Crystal, Symmetry, System, expt., Theory, Remark, Result
W3ReS7Se, P3m1, "F substituting for S (site 7 of 7), 1 in 21", -, PET-MAD-S 1.6 (machine-learned potential), doubtful: it includes the strain energy of another functional's geometry, substitutional energy -0.60 eV
Y3ScAl4, #123, -, -, HSE, -, density of states within about 0.4 eV of the Fermi energy 0.344 states/eV per atom
Cs2MgFeC6N6, #225, "neutral interstitial xenon, 32-atom cell, from the pure elements", -, r²SCAN, doubtful: it includes the strain energy of another functional's geometry, defect formation enthalpy ΔH_f 3.37 eV
Ti5Nb2(001) surface, #15, 13.4 Å film, -, HSE, -, calculated bandgap 0.00 eV
HfZrTi2Te6, Pm, -, -, r²SCAN, -, average nearest-neighbor distance around Zr (CN = 6) 2.933 Å; average nearest-neighbor distance around Hf (CN = 6) 2.910 Å
RuNi2Cu2Al5, #38, -, -, r²SCAN, -, E_form -0.55 eV atom⁻¹
ordered Hf0.5Ti1.5P(100) surface, #107, 5.4 Å film, -, SCAN+rVV10, -, vacuum work function 3.82 eV
AlIn2Se3, #1, "isolated sheet, 1 layer", -, TM, -, IP 6.00 eV
Nb2Ru, #164, "neutral niobium vacancy (next to 3 Nb and 5 Ru), 54-atom cell", -, LDA, -, density of states within about 0.4 eV of the Fermi energy 0.662 states/eV per atom
Co5Pd2(100) surface, #12, 8.4 Å film, -, GGA-PBEsol, -, net spin moment 1.36 μ_B/atom
Co2ZnAl3(101) surface, #123, 5.5 Å film, -, HSE, -, net spin moment 0.41 μ_B/atom
In3Ga21Te11BrS12, #157, -, -, PBEsol+D3(BJ), -, calculated occupied-unoccupied gap 0.000 eV
BaHgSnS4, Ama2, "neutral Sn-on-Hg antisite, 28-atom cell, from the pure elements", -, GGA-PBEsol, -, defect formation enthalpy ΔH_f -0.10 eV
Lu3Al5O12, #230, "hafnium atom occupying a lutetium lattice site, 1 in 12", "undoped Lu3Al5O12 (garnet, Ia-3d): band gap 7.0 eV", HSE, -, calculated maximum bandgap in the neighbourhood of the Fermi energy 5.172 eV; calculated occupied-unoccupied gap 1.359 eV; cell spin magnetic moment 1 Bohr magnetons; largest single-site spin moment (m_max) 0.398 Bohr magnetons
RuCo2NiRh2Al6, #25, -, -, GGA-PBEsol, -, E_form -0.79 eV atom⁻¹
Pt2CuAl3, #115, -, -, HSE, -, density of states within about 0.4 eV of the Fermi energy 0.319 states/eV per atom